We ran transition-state theory on ωB97M-V//r²SCAN+rVV10 on the reaction O-H* + BuCN → O-(BuCN·H)* (BuCN = pentanenitrile) on a-SiO2 slab with 4.1 surface OH per nm² (1.45 nm² surface unit cell, gas-phase pressure of 10 Pa) (remark: r2SCAN+rVV10 missed its lab check on sticking probabilities; a lower path may exist; one patch of a glass that a learned potential made; the product can fall back, so it assumes a further step that takes 1 s; the slab has a lower form) and found that its log10 of the net rate per site in s⁻¹, ignoring competing reactions (150 °C) is -12.0, its log10 of the net rate per site in s⁻¹, ignoring competing reactions (250 °C) is -12.0, its log10 of the net rate per site in s⁻¹, ignoring competing reactions (350 °C) is -12.5 and its log10 of the net rate per site in s⁻¹, ignoring competing reactions (450 °C) is -12.8.
When a Sn(Ga)-Va(Ga) pair in IGZO in P2/m, monoclinic (Ga and Zn ordered in rows, charge -1, spin 1/2, about C1 symmetry, nucleus: Sn with 5 O at 1.94 to 2.06 Å, part of the defect, 4.01 Å from the atom with the most spin) is calculated with DD-PBE0 on HSE06 geometries (remark: this charge is never the stable one), the net spin on the atom (in its Voronoi cell) is 0.000 electrons.